First-principles data

According to r2SCAN+rVV10, the band of the O-H stretch of weakly hydrogen-bonded OH bonded to Si (one mode per cell) at the reacting site before the step O-HfCl3* + H → O-HfCl2* + HCl (earlier: HfCl4 binds at O-H and loses Cl as HCl) on Q³ α-cristobalite SiO2(101) surface (4.9 SiOH nm⁻²) (lateral cell size 1.6 nm²) (remark: such values missed their lab check in r2SCAN+rVV10; rough for a hydrogen-bonded group) has a ν_anh (Morse estimate) of 3585 cm⁻¹.